ωB97M-V//ωB97X-D3(BJ) predicts that gaseous Mo(CH3)2Cl2 has a lowest-energy spin multiplicity of 3.